| compound | space group | theory | result |
|---|---|---|---|
| Ca₂PtH₄ | I4/mmm | PET-OMAD-S (machine-learned potential) | elastic tensor component C44 31.96 GPa; Poisson's ratio (Voigt–Reuss–Hill average) 0.232; longitudinal wave speed c_L in a polycrystal 4.301 km/s; shear sound speed (polycrystalline) 2.541 km/s; elastic-constant Debye temperature T_D 368.4 K |
| ScTa2Zn6 | P6/mmm | PET-OMat-S (machine-learned potential) | elastic tensor component C44 67.68 GPa; Poisson's ratio (Voigt–Reuss–Hill average) 0.251; longitudinal wave speed c_L in a polycrystal 4.801 km/s; shear sound speed (polycrystalline) 2.769 km/s; elastic-constant Debye temperature T_D 363.5 K |
| SrMg₅Sb₄ | P3̄m1 | PET-OMat-S+D3(BJ) (machine-learned potential) | elastic tensor component C44 23.20 GPa; Poisson's ratio (Voigt–Reuss–Hill average) 0.299; longitudinal wave speed c_L in a polycrystal 4.147 km/s; shear sound speed (polycrystalline) 2.221 km/s; elastic-constant Debye temperature T_D 245.2 K |
| HfTi₂Ru | P4/mmm | PET-OMat-S (machine-learned potential) | elastic tensor component C44 62.99 GPa; Poisson's ratio (Voigt–Reuss–Hill average) 0.297; longitudinal wave speed c_L in a polycrystal 4.851 km/s; shear sound speed (polycrystalline) 2.605 km/s; elastic-constant Debye temperature T_D 336.5 K |
| YRhAu₂ | I4/mmm | MACE-MPA-0 (machine-learned potential) | elastic tensor component C44 61.34 GPa; Poisson's ratio (Voigt–Reuss–Hill average) 0.333; longitudinal wave speed c_L in a polycrystal 3.830 km/s; shear sound speed (polycrystalline) 1.917 km/s; elastic-constant Debye temperature T_D 241.0 K |
| ZnSnTe2 | R-3m | PET-OMAD-S (machine-learned potential) | elastic tensor component C44 28.09 GPa; Poisson's ratio (Voigt–Reuss–Hill average) 0.304; longitudinal wave speed c_L in a polycrystal 3.413 km/s; shear sound speed (polycrystalline) 1.810 km/s; elastic-constant Debye temperature T_D 202.2 K |
| Al4P3As | P-4m2 | GFN1-xTB (tight binding) | elastic tensor component C44 46.31 GPa; Poisson's ratio (Voigt–Reuss–Hill average) 0.282; empirically estimated Vickers hardness 5.356 GPa; longitudinal wave speed c_L in a polycrystal 6.618 km/s; shear sound speed (polycrystalline) 3.647 km/s; elastic-constant Debye temperature T_D 435.4 K |
| FeRhF₆ | R3̄ | PET-OMat-S (machine-learned potential) | elastic tensor component C44 55.07 GPa; Poisson's ratio (Voigt–Reuss–Hill average) 0.132; longitudinal wave speed c_L in a polycrystal 4.295 km/s; shear sound speed (polycrystalline) 2.796 km/s; elastic-constant Debye temperature T_D 388.5 K |
| CuSnAsSe | R3m | SevenNet-l3i5 (machine-learned potential) | elastic tensor component C44 10.94 GPa; Poisson's ratio (Voigt–Reuss–Hill average) 0.356; longitudinal wave speed c_L in a polycrystal 3.669 km/s; shear sound speed (polycrystalline) 1.734 km/s; elastic-constant Debye temperature T_D 198.4 K |
| Mg3Hg2ZnS6 | P3m1 | PET-OMAD-S (machine-learned potential) | elastic tensor component C44 14.47 GPa; Poisson's ratio (Voigt–Reuss–Hill average) 0.374; longitudinal wave speed c_L in a polycrystal 4.277 km/s; shear sound speed (polycrystalline) 1.920 km/s; elastic-constant Debye temperature T_D 227.1 K |
| ordered Mg₀.₂₅Hg₀.₇₅S | P4̄3m | GGA-PBEsol | elastic tensor component C44 24.01 GPa; Poisson's ratio (Voigt–Reuss–Hill average) 0.377; longitudinal wave speed c_L in a polycrystal 3.567 km/s; shear sound speed (polycrystalline) 1.587 km/s; elastic-constant Debye temperature T_D 183.0 K |
| In2Te5 | I4/m | PET-OMAD-S (machine-learned potential) | elastic tensor component C44 14.63 GPa; highest Γ-point phonon frequency of the simulation cell 187.8 1/cm; Poisson's ratio (Voigt–Reuss–Hill average) 0.214; longitudinal wave speed c_L in a polycrystal 2.652 km/s; shear sound speed (polycrystalline) 1.599 km/s; elastic-constant Debye temperature T_D 163.9 K |